First-principles data

Compound  Space group  System  Method  3rd-order/2nd-order force ratio in percent for thermal displacements with classical statistics  Γ_4ph as a percentage of Γ_total for heat-carrying phonons  Percentage of lattice thermal conductivity from wave-like tunnelling
Rh(SO₄)F  P-1, #2  at 600 K  r2SCAN meta-GGA  19  31  16
Al₄SbAs₃  P-43m, #215  at 600 K  r2SCAN+rVV10  24  27  1
tricalcium uranate  R-3, #148  at 600 K  r2SCAN meta-GGA  20  6  18
Li2Ba2US5  C2/m  at 600 K  r2SCAN meta-GGA  28  11  12
GeAsSe  Pnna, #52  at 300 K  r2SCAN+rVV10  15  10  3
CuF3  P6322  at 600 K  r2SCAN meta-GGA  25  11  5
HfZr₂Pt₄Sb₄  I-42m, #121  at 600 K  r2SCAN meta-GGA  20  6  4
tilasite (CaMg(AsO₄)F)  -  at 300 K  r2SCAN meta-GGA  16  16  24
IrWO6  P21/c  at 600 K  r2SCAN meta-GGA  19  14  13